Calculated properties

GGA-PBE predicts that D022 tantalum trialuminide has a density of states within about 0.2 eV of the Fermi level of 0.164 states/eV per atom, a mean Fermi velocity of 3.460 10⁵ m/s, a shear modulus (Hill average) of 103.6 GPa, a Young's modulus (Hill average) of 246.6 GPa, an elastic constant C11 of 248.8 GPa and an elastic constant C12 of 96.67 GPa.
revTPSS predicts that BiCo₃InS₂ in #166 (+3% biaxial strain in the (0001) plane) has a density of states within about 0.2 eV of the Fermi level of 0.376 states/eV per atom, a spin polarisation near the Fermi level of 40.59 % and a largest spin moment on one atom of 0.371 μB.